We ran EAM (force field) on ZrAg5 [P4/mmm] and found that its bulk elastic modulus is 99 GPa. When CoPtNiAl [R3m] is calculated with MACE-MPA-0 (machine-learned potential), the bulk elastic modulus is 188 GPa. We ran PET-OMat-S (machine-learned potential) on Mg3Sc4Ru [P4/mmm] and found that its bulk elastic modulus is 57 GPa. We ran PBEsol on BaTaO3 [Pm-3m] and found that its bulk elastic modulus is 197 GPa. When La4PS3 [I4/mmm] is calculated with r²SCAN, the bulk elastic modulus is 82 GPa. When Ta2NbTe4 [Pm] is calculated with PET-OMat-S (machine-learned potential), the bulk elastic modulus is 59 GPa. When Cs5CuBi2 [R-3m] is calculated with PBEsol, the bulk elastic modulus is 13 GPa. When BaRhPtIn2 [P4/nmm] is calculated with PET-OMat-S (machine-learned potential), the bulk elastic modulus is 69 GPa. When HfTaSi [P4/mbm] is calculated with MACE-MPA-0 (machine-learned potential), the bulk elastic modulus is 176 GPa. We ran EAM (force field) on Fe4Co3PtNi2 [P4mm] and found that its bulk elastic modulus is 182 GPa. When ordered YPTe0.25Se0.75 [Cm] is calculated with PET-MAD-S 1.6 (machine-learned potential), the bulk elastic modulus is 74 GPa. We ran PBEsol on ordered Cs2Ba0.5Sr0.5CdAs2 [I-42m] and found that its bulk elastic modulus is 22 GPa. When LiCuAlGaSe4 [I-4] is calculated with PBEsol+D3, the bulk elastic modulus is 59 GPa. When Zr2PdAl [P4/mmm] is calculated with PBEsol, the bulk elastic modulus is 126 GPa. We ran PBEsol on Ta2VRu5 [Pbam] and found that its bulk elastic modulus is 286 GPa. We ran PET-MAD-S 1.6 (machine-learned potential) on Nb4AlGeC2 [P-6m2] and found that its bulk elastic modulus is 182 GPa. When ordered Hf0.5Zr0.5Au [P4mm] is calculated with PBEsol, the bulk elastic modulus is 151 GPa. When Ta2Co2Al [P4/mbm] is calculated with SevenNet-0 (machine-learned potential), the bulk elastic modulus is 206 GPa. When Ni5Sn [Cmmm] is calculated with MACE-MPA-0 (machine-learned potential), the bulk elastic modulus is 172 GPa. When ordered AlP0.2Sb0.4As0.4 [Cm] is calculated with PET-MAD-S 1.6 (machine-learned potential), the bulk elastic modulus is 61 GPa. When IrIn2BiO8 [Cmmm] is calculated with MACE-MPA-0 (machine-learned potential) (remark: not the ground state), the bulk elastic modulus is 136 GPa. When YMoN3 [Ama2] is calculated with PBEsol, the bulk elastic modulus is 136 GPa. When MgMoO4 [C2/c] is calculated with rVV10, the bulk elastic modulus is 59 GPa. We ran PET-OMat-S (machine-learned potential) on Nb4Mo3Ru2 [P-3m1] and found that its bulk elastic modulus is 225 GPa.